First-principles data

* water-driven Si-N bond cleavage of SiF2-NH in cyclic SiF2NH(SiH2NH)3 (SiNx cluster) in aqueous solution, 3 additional explicit water molecules, pure water, associative mechanism: PBE0-D3(BJ)/SMD//B3LYP-D4 (remark: this method missed its lab check; the change with temperature is unreliable; ωB97M-V's Si-N barriers are far below those from measured etch rates) log10 of the Eyring rate constant per bond (s⁻¹) in pure water at 80 °C 5.4, log10 of the Eyring rate constant per bond (s⁻¹) in pure water at 160 °C 5.3
* bare β-Ga2O3 (010) surface, C atom (bonded to 2 H, O and C) of intact adsorbed EtOH, adsorbate coverage of 0.73 per nm²: r2SCAN+rVV10 (remark: the surface is metastable, as it has a lower form) length of the C–H bond 1.09 Å, length of the C–O bond 1.45 Å, length of the C–C bond 1.51 Å, height above the topmost non-hydrogen atom of the adsorbate-free surface 2.5 Å
* the gas-phase abstraction Ta(N(CH3)2)5 + CH3 → Ta(CH3NCH2)(N(CH3)2)4 + CH4: transition-state theory with Eckart tunneling on r2SCAN-D4//ωB97X-D3(BJ) (remark: not checked against measurements) log₁₀[k∞(100 °C)/(cm³ molec⁻¹ s⁻¹)] -14.7, log₁₀[k∞(200 °C)/(cm³ molec⁻¹ s⁻¹)] -14.4, log₁₀[k∞(300 °C)/(cm³ molec⁻¹ s⁻¹)] -14.1, log₁₀[k∞(400 °C)/(cm³ molec⁻¹ s⁻¹)] -13.9
* cubic zinc monosulfide, S monovacancy, total spin moment of 1 μB in the -1 charge state and 0 μB in the -2 charge state: HISS (remark: this method missed its lab check) (−/2−) CTL above the VBM 3.47 eV, (−/2−) CTL below the CBM 0.45 eV
* wurtzite GaN (space group P63mc), P on N's site next to interstitial F, net spin 1 μB at charge 0 and 0 μB at charge -1: r2SCAN (remark: one charge is never the lowest (negative U); such barriers missed their lab check, and real ones can be far lower) classical e⁻ capture barrier (CCD curve crossing, q_initial = 0) 0.15 eV
* the third intermediate in the aqueous cleavage of the Ge-O bond of Ge(OH)3-OSiH3 (a cluster model of SiGe's oxide) by acid hydrolysis with H3O⁺, 4 further explicit waters, etchant at 1 mol/L, associative path; at this point: adduct: ωB97M-V/SMD//B3LYP-D4 Wiberg bond order (WBO) of the germanium–oxygen bond to the leaving group 0.29, IAO atomic charge at the Ge centre 1.75 e, IAO charge on the leaving O -0.85 e
* pristine α-Al2O3(0001), W atom (in F4W; bonded to 4 F, and to 3 O of the surface) of the adsorbed product of the step WF5* → WF4* + F* (earlier: WF6 dissociates at its bond to F), adsorbate coverage of 0.73 per nm²: PBEsol ΔSCF on r2SCAN+rVV10 geometries (remark: its lab check passed, but had no case like this; its calibration, in a metal, may not carry over; the product may have lower forms; less sure, as electrons probably drifted into a level that the hole pulls down; functionals disagree widely; less sure for a transition metal in a compound) BE(W 4f7/2) relative to E_vac of the surface prior to adsorption (single-line experimental calibration) 41.55 eV
* Si dangling bond plus H, back-bonded to two Si and one O, near the interface of a Hf0.5Zr0.5O2/SiO2 stack on Si(001), d = 0.5 Å into Si, interface 4: lower Si(001)/SiO2: HSE06 (remark: one site in one model) total spin magnetization in charge state 0 0.00 Bohr magnetons